Simulation summary

## Th2NAsO (space group P3m1), +1.5% biaxial strain in the (0001) plane, other dimensions held
r2SCAN results
static dielectric constant ε0: 27

## Ba2 Mg1 Se6 Sr1 Zn2 (space group C2/m, No. 12)
r2SCAN results
static dielectric constant ε0: 12

## Cd2Si2PAs3 (space group C2)
PBEsol results
remark: doubtful
static dielectric constant ε0: 15

## Rb2Ca2AsSb (space group P4mm)
PBEsol results
static dielectric constant ε0: 13

## O6 S1 Te1 (space group R-3, No. 148), on the lattice of TeSeO6
PBEsol results
remark: doubtful
static dielectric constant ε0: 37

## Al2 N5 P1 Si2 Sr2 (space group P1, No. 1)
PBEsol results
static dielectric constant ε0: 15

## Cd2 Ga1 Na1 S4 (space group I-42m, No. 121)
r2SCAN results
static dielectric constant ε0: 8

## Mg2 O4 Si1 (space group I-42d, No. 122)
PBEsol results
static dielectric constant ε0: 9
measured: Mg2 O4 Si1 (forsterite, Pnma): static permittivity = 6.22 (298 K)